Crystal	System	Functional	Remark	Result
gaseous Ir(PF3)3⁻	anion of: tris(trifluorophosphine)iridium	ωB97M-V//ωB97X-D3(BJ)	-	spin multiplicity of the lowest electronic state 1
gaseous NBr2⁻	in loosely held pieces, anion of: nitrogen dibromide	ωB97M-V//ωB97X-D3(BJ)	-	spin multiplicity of the lowest electronic state 3
gaseous Mo(NtBu)Me	name: (tert-butylimido)(methyl)molybdenum	ωB97M-V//ωB97X-D3(BJ)	-	spin multiplicity of the lowest electronic state 4
gaseous PBr2⁻	anion of: phosphorus dibromide	ωB97M-V//ωB97X-D3(BJ)	-	spin multiplicity of the lowest electronic state 1
gaseous MoBr(CO)⁻	anion of: bromo(carbonyl)molybdenum	ωB97M-V//ωB97X-D3(BJ)	-	spin multiplicity of the lowest electronic state 5
gaseous P(OMe)	name: methoxophosphorus	ωB97M-V//ωB97X-D3(BJ)	-	spin multiplicity of the lowest electronic state 3
gaseous TaCl2(NMe2)	name: dichloro(dimethylamido)tantalum	ωB97M-V//ωB97X-D3(BJ)	a ground state's spin is unsure; spin-contaminated	spin multiplicity of the lowest electronic state 1
gaseous Rh(C5Me5)(CO)⁺	cation of: carbonyl(pentamethylcyclopentadienyl)rhodium	ωB97M-V//ωB97X-D3(BJ)	-	spin multiplicity of the lowest electronic state 2
gaseous Mo(CO)3(PMe3)⁺	cation of: tricarbonyl(trimethylphosphine)molybdenum	ωB97M-V//ωB97X-D3(BJ)	-	spin multiplicity of the lowest electronic state 2
gaseous MoCl2(CO)⁻	anion of: carbonyldichloromolybdenum	ωB97M-V//ωB97X-D3(BJ)	-	spin multiplicity of the lowest electronic state 4
gaseous W(CO)5(SMe2)	-	ωB97M-V//PBE0-D3(BJ)	-	ground-state spin multiplicity, M = 2S + 1 1
gaseous BH2(NH3)⁻	in loosely held pieces, anion of: amminedihydridoboron	ωB97M-V//ωB97X-D3(BJ)	-	spin multiplicity of the lowest electronic state 1
gaseous SiF2(SH)⁺	cation of: difluoro(sulfanyl)silicon	ωB97M-V//ωB97X-D3(BJ)	-	spin multiplicity of the lowest electronic state 1
gaseous Pt(tfac)2	tfac: trifluoroacetylacetonato	ωB97M-V//PBE0-D3(BJ)	-	ground-state spin multiplicity, M = 2S + 1 1
gaseous W(NHSi(NH2)3)Cl4	-	ωB97M-V//ωB97X-D3(BJ)	-	spin multiplicity M of the ground electronic state 2
gaseous In(SiH3)	name: (silyl)indium	ωB97M-V//ωB97X-D3(BJ)	-	spin multiplicity of the lowest electronic state 1
gaseous InFBr⁺	cation of: bromofluoroindium	ωB97M-V//ωB97X-D3(BJ)	-	spin multiplicity of the lowest electronic state 1
gaseous NbF⁺	cation of: niobium monofluoride	ωB97M-V//ωB97X-D3(BJ)	-	spin multiplicity of the lowest electronic state 4
gaseous W(OSiH2OSiH2Cl)Cl4	-	ωB97M-V//ωB97X-D3(BJ)	-	spin multiplicity M of the ground electronic state 2
gaseous NbO(OMe)2⁻	anion of: dimethoxooxoniobium	ωB97M-V//ωB97X-D3(BJ)	-	spin multiplicity of the lowest electronic state 1
gaseous SiH2(CH2)(CH3)	-	ωB97M-V//ωB97X-D3(BJ)	-	spin multiplicity M of the ground electronic state 2
gaseous Pd(thd)2	thd: 2,2,6,6-tetramethyl-3,5-heptanedionato	ωB97M-V//PBE0-D3(BJ)	-	ground-state spin multiplicity, M = 2S + 1 1
gaseous AsOI	name: iodooxoarsenic	ωB97M-V//ωB97X-D3(BJ)	-	spin multiplicity of the lowest electronic state 1
gaseous TaMeCl⁺	cation of: chloro(methyl)tantalum	ωB97M-V//ωB97X-D3(BJ)	-	spin multiplicity of the lowest electronic state 3
gaseous CoCl2(py)⁺	cation of: dichloro(pyridine)cobalt	ωB97M-V//ωB97X-D3(BJ)	-	spin multiplicity of the lowest electronic state 5
gaseous MoF3(NH2)⁻	anion of: amidotrifluoromolybdenum	ωB97M-V//ωB97X-D3(BJ)	-	spin multiplicity of the lowest electronic state 4
gaseous RuO2	-	ωB97M-V//PBE0-D3(BJ)	-	ground-state spin multiplicity, M = 2S + 1 1
gaseous Pd(OAc)⁻	rearranged, anion of: (acetato)palladium	ωB97M-V//ωB97X-D3(BJ)	-	spin multiplicity of the lowest electronic state 1
gaseous InMe(NMe3)	name: methyl(trimethylamine)indium	ωB97M-V//ωB97X-D3(BJ)	-	spin multiplicity of the lowest electronic state 1
gaseous Ru(allyl)Cl(CO)2⁺	cation of: (allyl)dicarbonylchlororuthenium	ωB97M-V//ωB97X-D3(BJ)	-	spin multiplicity of the lowest electronic state 2
gaseous NI2	-	ωB97M-V//PBE0-D3(BJ)	-	ground-state spin multiplicity, M = 2S + 1 2
gaseous SeOBr⁺	cation of: bromooxoselenium	ωB97M-V//ωB97X-D3(BJ)	-	spin multiplicity of the lowest electronic state 1